Simulation summary

We ran RPBE on O solute diffusion along the fcc-Ir Σ7 (321)/[-111] symmetric tilt GB (remark: the same calculation in r2SCAN missed its lab check) and found that its energy change on segregation from the lowest-energy site in bulk Ir (negative if energetically favourable) is -1.14 eV.